[optB88-vdW//rev-vdW-DF2] reaction CH3* → CH2* + H* on Al-terminated θ-CuAl2(001) precovered with 4.1 CH3 per nm², 1.46 nm² surface supercell (remark: the same calculation in rev-vdW-DF2 missed its lab check on clean surfaces' barriers; the surface itself rearranges): forward activation barrier from the adsorbed reactant = 1.53 eV, reverse activation barrier from the separately adsorbed products = 1.73 eV, change in apparent activation energy relative to the clean surface, both measured from the gas phase = -0.02 eV
[r2SCAN+rVV10//rev-vdW-DF2] HCHO(a) → CH₂(a) + O(a) on the Mo(321) facet (remark: the same calculation in rev-vdW-DF2 missed its lab check): forward activation barrier from the adsorbed reactant = 0.25 eV, E_TS relative to the gas-phase reactant = -2.59 eV
[optB88-vdW//rev-vdW-DF2] the reaction SiH3SiH2* → SiH3* + SiH2* on Ni-terminated δ-Ni2Si(100) (axes b < a < c) (remark: the same calculation in rev-vdW-DF2 missed its lab check; a bond is so stretched that an adsorbate may be little more than its pieces; the barrier may be too low, as DFT didn't follow the whole path): forward activation barrier from the adsorbed reactant = 0.39 eV
[RPBE//rev-vdW-DF2] the reaction CH3C(CH)NCCH2* → CH3CCH* + CH2CN* on Si-terminated CoSi2(111): forward activation barrier from the adsorbed reactant = 1.23 eV
[rev-vdW-DF2] AlCl₃(a) → AlCl₂(a) + Cl(a) on the W(110) facet (remark: this method missed its lab check; it probably has a faster way to split): forward activation barrier from the adsorbed reactant = 0.02 eV, E_TS relative to the gas-phase reactant = -2.43 eV
[rev-vdW-DF2] CH₃CH₂NHCH₃(a) → CH₃CHNHCH₃(a) + H(a) on the Ir(111) facet (remark: this method missed its lab check): forward activation barrier from the adsorbed reactant = 0.70 eV, E_TS relative to the gas-phase reactant = -0.87 eV
[rev-vdW-DF2] breakdown of CHCHCH already adsorbed on nickel (111) into C₂H₂* and CH* (remark: this method missed its lab check; the saddle has no imaginary mode on a rigid slab; the barrier may be too low, as DFT didn't follow the whole path): forward activation barrier from the adsorbed reactant = 0.75 eV
[rev-vdW-DF2] reaction Sc(CH3CH(CH2)CH3)Cp2* → ScCp2* + CH3CH(CH2)CH3* on Al/Sc-terminated Al3Sc(111) (remark: this method missed its lab check; a pose with a barely broken bond is lower): forward activation barrier from the adsorbed reactant = 0.23 eV
[optB88-vdW//rev-vdW-DF2] the reaction Ta(CH3O)3* → Ta(CH3O)2* + CH3O* on Si-terminated TaSi2(10-12) (remark: the same calculation in rev-vdW-DF2 missed its lab check; the surface itself rearranges; only an estimate, as no saddle converged): forward activation barrier from the adsorbed reactant = 0.63 eV
[optB88-vdW//rev-vdW-DF2] SiI₃N(CH₃)₂* → SiI₂N(CH₃)₂* + I* on the Si-terminated Mo₃Si(110) surface (remark: the same calculation in rev-vdW-DF2 missed its lab check; an adsorbate has partly split; DFT didn't follow the whole path): forward activation barrier from the adsorbed reactant = 0.38 eV
[rev-vdW-DF2] surface dissociation step CH₃CHCH₂* + * → CH₃CCH₂* + H* on N/Ti-terminated TiN(100) (remark: this method missed its lab check): forward activation barrier from the adsorbed reactant = 1.47 eV, E_TS relative to the gas-phase reactant = 0.94 eV
[RPBE//rev-vdW-DF2] splitting of SiCl₃OH* into SiCl₃* and OH* on the Mo₅Si₃(110) surface with silicon as the outermost layer (remark: the saddle is mainly another motion than the bond's breaking; the reactant is unbound in this method, so this means little): forward activation barrier from the adsorbed reactant = 0.86 eV
[r2SCAN+rVV10//rev-vdW-DF2] the reaction HCl* → Cl* + H* on Si-terminated C54-TiSi2(111) precovered with 10.3 Cl per nm², 1.36 nm² cell (remark: the same calculation in rev-vdW-DF2 missed its lab check on clean surfaces' barriers; the surface itself rearranges; the layer rearranges into a lower form than its reference; an adsorbed state may be short-lived; the layer has a lower arrangement that the search missed; counts from the reactant's rearranged layer; may include a further rebuilding of the surface; the saddle is mainly another motion than the bond's breaking): forward activation barrier from the adsorbed reactant = 0.68 eV, reverse activation barrier from the separately adsorbed products = 1.55 eV
[r2SCAN+rVV10//rev-vdW-DF2] reaction chd* → cyclo[CH2CHCHCHCHCH]* + H* on Ru(0001) precovered with 1.9 (EtCp) per nm², 1.59 nm² cell, chd: 1,3-cyclohexadiene (remark: the same calculation in rev-vdW-DF2 missed its lab check on clean surfaces' barriers): forward activation barrier from the adsorbed reactant = 0.25 eV
[r2SCAN+rVV10//rev-vdW-DF2] elementary step SiF₃* → SiF₂* + F* on the Si-terminated (011) surface of IrSi (axes b < a < c) (remark: the same calculation in rev-vdW-DF2 missed its lab check): forward activation barrier from the adsorbed reactant = 0.16 eV
[rev-vdW-DF2] decomposition of surface-bound RhCl(CO)₂ to surface-bound Rh(CO)₂ and Cl on Rh(111) with 6.0 coadsorbed CH₃ per nm², 1.01 nm² surface supercell (remark: this method missed its lab check on clean surfaces' barriers; the layer rearranges into a higher form than its reference, and a lower one may exist; the search may have missed a lower arrangement of the layer): forward activation barrier from the adsorbed reactant = 0.53 eV, E_TS relative to the gas-phase reactant = -2.59 eV, change in apparent activation energy relative to the clean surface, both measured from the gas phase = 0.75 eV
[RPBE//rev-vdW-DF2] the reaction CHOH* → CH* + OH* on Si-terminated hexagonal MoSi2(10-11): forward activation barrier from the adsorbed reactant = 0.59 eV
[optB88-vdW//rev-vdW-DF2] the reaction CH3OH* → CH3* + OH* on Si-terminated tetragonal WSi2(112) (remark: the same calculation in rev-vdW-DF2 missed its lab check; a structure isn't fully relaxed): forward activation barrier from the adsorbed reactant = 0.74 eV, E_TS relative to the gas-phase reactant = 0.03 eV
[RPBE//rev-vdW-DF2] reaction Al(C2H5)* → Al* + C2H5* on Al-terminated Al3Ta(110): forward activation barrier from the adsorbed reactant = 0.57 eV
[optB88-vdW//rev-vdW-DF2] the reaction CH3CH2CH2CH2* → CH3CH2CH2CH* + H* on Al-terminated Al3Ti(110) (remark: the same calculation in rev-vdW-DF2 missed its lab check): forward activation barrier from the adsorbed reactant = 1.15 eV
[optB88-vdW//rev-vdW-DF2] SiH(CH₃)₂(a) → Si(CH₃)₂(a) + H(a) on the Cu(111) facet (remark: the same calculation in rev-vdW-DF2 missed its lab check): forward activation barrier from the adsorbed reactant = 0.39 eV
[rev-vdW-DF2] dissociation of adsorbed MoO(NH₂)Cl₂ into adsorbed MoO(NH)Cl₂ and H on Mo/N-terminated β-Mo₂N(001) (remark: this method missed its lab check): forward activation barrier from the adsorbed reactant = 1.38 eV
[optB88-vdW//rev-vdW-DF2] reaction Ru(CH3NC(CH3)NCH2)(Me-amd)(CO)2* → Ru(Me-amd)(CO)2* + CH3NC(CH3)NCH2* on Al-terminated RuAl(100), Me-amd: N,N'-dimethylacetamidinate (remark: the same calculation in rev-vdW-DF2 missed its lab check): forward activation barrier from the adsorbed reactant = 0.12 eV
[r2SCAN+rVV10//rev-vdW-DF2] dissociation of adsorbed C₂H₅ to adsorbed CH₃ and CH₂ on Si-terminated TiSi(210) (lattice constants b < c < a) (remark: the same calculation in rev-vdW-DF2 missed its lab check): forward activation barrier from the adsorbed reactant = 1.51 eV
[RPBE//rev-vdW-DF2] surface dissociation step CH₃CH* + * → CH₂CH* + H* on Al/Ni-terminated NiAl(110): forward activation barrier from the adsorbed reactant = 0.76 eV
[r2SCAN+rVV10//rev-vdW-DF2] breakdown of Co(PF₃)₂ already adsorbed on Al/Co-terminated CoAl(110) into Co(PF₃)* and PF₃* (remark: the same calculation in rev-vdW-DF2 missed its lab check; the energy of spin polarization is rev-vdW-DF2's; may be too high, as its change with spin is borrowed; an earlier saddle may be higher; the saddle is mainly another motion than the bond's breaking; the slab's lower magnetic state isn't used): forward activation barrier from the adsorbed reactant = 0.17 eV
[RPBE//rev-vdW-DF2] breakdown of CH₂CCHCCH already adsorbed on Ni/Si-terminated NiSi(111) into CH₂CCHC* and CH* (remark: the saddle has no imaginary mode on a rigid slab; a much lower path may exist): forward activation barrier from the adsorbed reactant = 2.25 eV, E_TS relative to the gas-phase reactant = -0.86 eV
[RPBE//rev-vdW-DF2] the reaction Si2H6* → 2 SiH3* on Si-terminated ZrSi2(021) (axes c < a < b) (remark: a pose with a barely broken bond is lower; DFT didn't follow the whole path; the reactant is unbound in this method, so this means little): forward activation barrier from the adsorbed reactant = 0.01 eV
[r2SCAN+rVV10//rev-vdW-DF2] surface dissociation step CH₃C(CH₃)N* + * → CH₃C(CH₂)N* + H* on Co/Si-terminated CoSi(100) (remark: the same calculation in rev-vdW-DF2 missed its lab check; the slab's lower magnetic state isn't used): forward activation barrier from the adsorbed reactant = 1.07 eV